First-principles data

At the r²SCAN+D4 level, the (11-20) surface plane of In2Mg2Ca2Ba (R-3m) (film thickness 12.7 Å) shows a density of states within about 0.2 eV of the Fermi energy of 0.717 states/eV per atom. At the MS0 level, Pt2VTa (C2/m) shows a density of states within about 0.4 eV of the Fermi energy of 0.777 states/eV per atom.